Calculated properties

an extra N atom in amorphous Ta50Si20N30, in one cell, at the highest saddle of the easiest endless path, with nearby atoms Si 1.76, Ta 2.04, Ta 2.13 Å away by r²SCAN (remark: a learned potential made the glass) → Bader charge of N -1.93 e, rough partial volume of N 4.7 Å³, largest displacement of a host atom (one of Si) 0.75 Å
N vacancy close to the GaN(0001)/Al2O3 interface, 0.9 Å into the GaN from its (000-1) nitrogen-face interface with Al2O3 (interface 2) by HISS (remark: one site in one model; a metastable level in HSE06; the same calculation in HSE06 missed its lab check) → transition level above valence band of GaN (+2/+1) 0.73 eV
gaseous WS, name: tungsten monosulfide by G0W0@ωB97X-D3(BJ)//ωB97X-D3(BJ) (remark: not checked against measurements; a ground state's spin is unsure) → binding energy of occupied level 7 (counted from the highest, with levels of like energy grouped) 20.9 eV
wet-etch intermediate for aqueous cleavage of the Si-O bond in Si(OSiH3)(CH3)2-OSiH3, a cluster model of carbon-doped oxide low-k, by H2F3⁻, 3 further explicit waters, etchant at 1 mol/L, associative path; at this point: adduct by B3LYP-D4/C-PCM → Si-O distance (bond to the leaving group) 1.993 Å, Si-F distance (new bond) 1.775 Å, angle between the new bond and the bond to the leaving group 174 degrees
4H-carborundum, chlorine at the carbon position adjacent to gallium at the silicon position (ClC–GaSi), lowest-energy structure taken separately for each charge by HSE (remark: not checked against measurements) → change in formation energy at a hydrostatic volume change of -1.5% (charge 0) 339 meV, change in formation energy at a hydrostatic volume change of +1.5% (charge 0) -334 meV, change in formation energy at -2% biaxial strain in the (001) plane (charge 0) 914 meV, change in formation energy at +2% biaxial strain in the (001) plane (charge 0) -958 meV, change in formation energy at -1% strain under uniaxial stress along [100] in the most favourable orientation (charge 0) 149 meV, change in formation energy at +1% strain under uniaxial stress along [100] in the most favourable orientation (charge 0) -210 meV
β-Si3N4(0001) with 6.0 NH2 and 6.0 NH per nm², reaction N-Ta(NMe2)4* + N2H4 → N-Ta(NMe2)3(NHNH2)* + HNMe2 (co-reactant's ligand exchange; following N-H* + Ta(NMe2)5 → N-Ta(NMe2)4* + HNMe2; the grafted Ta is bonded to one NH of the surface), 1.50 nm² cell by r²SCAN+rVV10 → H-N distance at the transition state (a bond that the reaction forms) 1.30 Å, Ta-N distance at the transition state (a bond that the reaction forms) 2.30 Å, N-H distance at the transition state (a bond that the reaction breaks) 1.29 Å, Ta-N distance at the transition state (a bond that the reaction breaks) 2.30 Å, lower bound on the transition state's imaginary frequency 1186 cm-1
V-substituted 4H-SiC (P63mc, 2.78% of Si atoms replaced, dopant density 1.3×10²¹ cm⁻³), r2SCAN cell dimensions of the dopant-free crystal, periodic neutral dopants, k site 4-fold coordinated by C, local point group m, spin-orbit effects excluded by r²SCAN (remark: not checked against measurements; another form is close in energy, and other methods may prefer it) → magnetic moment per dopant 1 μB, magnetic moment on V 0.97 μB, magnetic moment on V's neighbors -0.08 μB
solid Os(C9H5F3N3)2(CO)2 (C9H5F3N3 has SMILES FC(F)(F)c1cc(-c2ccccn2)[n-]n1), type: molecular crystal, space group: P2/c, Z (primitive): 4, model: ordered (actual crystal disordered) by r²SCAN-D4//rev-vdW-DF2 (remark: the same calculation in rev-vdW-DF2 missed its lab check on differences between like compounds; melting and decomposition are ignored; this method overstates metal-organics' vapor pressures, on average over tenfold; a very soft mode may overstate the entropy and pressure) → log10 of the vapor pressure in Pa (25 °C) -8.3, log10 of the vapor pressure in Pa (175 °C) 0.5, log10 of the vapor pressure in Pa (225 °C) 2.2, log10 of the vapor pressure in Pa (275 °C) 3.6, sublimation temperature at a vapor pressure of 1 Torr 495 K
hexagonal tantalum diboride (space group #191), silicon in an interstitial position (Si_i) by r²SCAN (remark: not checked against measurements; the ideal crystal is unstable in this method; it pushes an atom of B off its site) → solution energy (against bulk Si) 7.96 eV
zinc-blende GaP (space group F-43m), Ta on Ga's site, net spin 0 μB at charge +2 and 1 μB at charge +1 by DD-r²SCAN → mass-weighted displacement ΔQ between the charge states (+2/+1) 1.18 amu^½ Å, largest displacement of an atom between the charge states (+2/+1) 0.04 Å
wurtzite gallium mononitride, gold in an interstitial position (Au_i), charge 0, spin 1/2, about C1 symmetry, nucleus: Ga with 4 N at 1.93 to 1.96 Å, 3.46 Å from the atom with the most spin by HSE → quadrupole coupling eQVzz/h of ⁶⁹Ga 8.80 MHz, field-gradient asymmetry η 0.49, net spin on the atom (in its Voronoi cell) 0.011 electrons, net s spin on the atom (in its PAW sphere) 0.005 electrons, net p spin on the atom (in its PAW sphere) 0.006 electrons, net d spin on the atom (in its PAW sphere) 0.001 electrons
cubic ordered ZnSe0.25S0.75 (space group #215), bromine at the selenium position (BrSe), ordered alloy by HSE (remark: this method missed its lab check) → highest stable charge 1 e, lowest stable charge 0.00 e
amorphous mixed oxide of indium, gallium and zinc in the atomic proportions 1:4:1, Ga atom (bonded to 5 O; 3.95 Å from the defect) at interstitial H (charge +1; as a hydroxyl; nearest metals Zn at 2.4 Å, Ga at 2.5 Å, Ga at 2.5 Å, In at 2.7 Å and In at 2.8 Å) by r²SCAN (remark: not checked against measurements; a learned potential made the glass; without the cell's charged background, about 0.2 eV higher per unit of positive charge; with the core hole its sign may differ) → initial-state Ga 1s binding-energy shift (relative to its element's mean in the defect-free film) -0.19 eV, initial-state Ga 1s binding-energy shift (relative to the same atom without the defect) 0.08 eV
cubic aluminium antimonide (space group #216), platinum at the aluminum position (PtAl) by HSE → highest stable charge 1 e
alpha-aluminum(III) oxide, fluorine at the oxygen position adjacent to lanthanum at the aluminum position (FO–LaAl), charge -1, atom: F with 2 Al at 1.81 to 2.03 Å, 4 O at 2.17 to 2.29 Å and 1 La at 2.33 Å, part of the defect by r²SCAN → Bader charge of F (ground state) -0.92 e
added boron atom in amorphous Ti42Si8N50, in one cell, at the highest saddle of the easiest endless path, with nearby atoms N 1.39, Si 1.90, Si 2.14, Ti 2.15 Å away by r²SCAN (remark: a learned potential made the glass) → imaginary vibrational frequency of B in the fixed host (lowest of three modes) 118 cm⁻¹, vibrational frequency of B in the fixed host (middle of three modes) 558 cm⁻¹, vibrational frequency of B in the fixed host (highest of three modes) 1101 cm⁻¹